[DFT (r2SCAN)] V5Al4 in No. 139, (110)-plane biaxial strain: -1%: density of states within about 0.2 eV of the Fermi level = 0.526 states/eV per atom, energy relative to the unstrained cell = 2.521 meV/atom, mean in-plane stress, positive in tension = -2.891 GPa